Calculated properties

chalcopyrite CuInSe2 (I-42d), Cu 2p core level, reference: copper, in space group 225; r2SCAN; Fermi-referenced EB: 932.12 eV; XPS binding energy shift: -0.58 eV; initial-state CLS: -1.39 eV; final-state contribution to the core-level shift: 0.81 eV